DD-r2SCANH predicts that C11H6O10 (space group P2_1/c, No. 14) has an energy by which the lowest direct gap exceeds the band gap with the DD-r2SCANH functional of 0.00 eV. DD-r2SCANH with spin-orbit coupling gives rooseveltite (BiAsO4) an energy by which the lowest direct gap exceeds the band gap with the DD-r2SCANH functional of 0.11 eV. DD-r2SCANH with spin-orbit coupling gives HgYCsSe3 (space group Cmcm, No. 63) an energy by which the lowest direct gap exceeds the band gap with the DD-r2SCANH functional of 0.00 eV. DD-r2SCANH with spin-orbit coupling predicts that ThAl2CaO6 (space group Pmn2_1, No. 31) has an energy by which the lowest direct gap exceeds the band gap with the DD-r2SCANH functional of 0.00 eV.